DFT results

According to HSE06 on r2SCAN geometries, a metal with a share of the trapped electrons at interstitial H (charge -1; with two electrons trapped on metals) in amorphous InGaZnO$_4$ (remark: such values missed their lab check; a learned potential made the glass; some sites may ionize in a larger cell; some sites aren't minima in HSE06; most sites include a lasting rearrangement of the glass; most sites are probably less stable than at charge +1) has a size of the quadrupole coupling C_Q of ⁶⁷Zn (mean over 24 sites where that is Zn) of 23.7 MHz, a size of the quadrupole coupling C_Q of ⁶⁷Zn (lowest of 24 sites where that is Zn) of 13.1 MHz, a size of the quadrupole coupling C_Q of ⁶⁷Zn (highest of 24 sites where that is Zn) of 47.7 MHz, a scatter (1σ) of the size of the quadrupole coupling C_Q of ⁶⁷Zn (over 24 sites where that is Zn) of 8.5 MHz and a size of the quadrupole coupling C_Q of ⁶⁷Zn (mean over the 20 sites where it's bonded to 3 O) of 23.9 MHz.